DFT results

Calculations on an Al vacancy near the interface of pseudomorphic Al0.5Ga0.5N on GaN(0001) (1.6 Å into the Al0.5Ga0.5N from interface 1, the Ga face, (0001), of GaN against Al0.5Ga0.5N, at a site bonded to 4 N) with HSE06 (remark: one site in one model; a metastable level; the defect moves or rebonds away from this site; includes a wider rearrangement of the stack; this method missed its lab check; includes rebonding) yield an ε_vert(+3→+2) − E_VBM(GaN) of 2.06 eV, an ionic relaxation energy in charge state +2 after a vertical transition from charge state +3 of 1.03 eV, an ε_vert(+2→+3) − E_VBM(GaN) of -0.12 eV, an ionic relaxation energy in charge state +3 after a vertical transition from charge state +2 of 1.14 eV and a mass-weighted displacement ΔQ between charge states +3 and +2 of 4.1 amu^½ Å.
With r²SCAN molecular dynamics, we obtain for the recoil ejection of Mo from the surface of F-modified Mo(100) (5.1 F nm⁻² added to the bare surface) (kick along the outward normal to Mo, 9 Mo-Mo and 1 Mo-F bonds to the surface, 1.48 Å below the highest atom, 0.79 nm² cell at 0 K, one trajectory at 7.082 eV recoil) an upward displacement of the Mo atom at 178.55 fs of 3.51 Å and an upward displacement of the Mo atom at 230.73 fs of 4.01 Å.
With RPBE//r²SCAN+rVV10, we obtain for the reaction Cu* + TMEDA(g) → Cu(TMEDA)* (TMEDA = tetramethylethylenediamine) at a top Cu atom (originally bonded to 3 Cl) on CuCl(110) facet (periodic surface cell, 1.60 nm² in area) (remark: not checked against measurements; the whole slab distorted, so it may not be the real surface) an energy change on ligand uptake of -0.16 eV.
With r2SCAN, we obtain for an As dangling bond (backed by one Al, one Ga and one In) with added NH2 near the interface of Al2O3 on As-terminated In0.5Ga0.5As(001) (in In₀.₅Ga₀.₅As, 0.8 Å from the lower As-terminated In₀.₅Ga₀.₅As(001)/Al₂O₃ interface (no. 2)) (remark: one site in one model; the defect moves or rebonds away from this site; the site was built around H, so may be tight; a lower structure may be missing; the passivant also bonds to other atoms; not checked against measurements) a passivation energy relative to molecular N₂ and H₂, EF at In₀.₅Ga₀.₅As mid-gap, negative when exothermic of -1.30 eV and a passivation energy ΔE_pass with NH₃ as precursor and 1/2 H₂ as by-product (negative = exothermic), EF at midgap of In₀.₅Ga₀.₅As of -0.31 eV.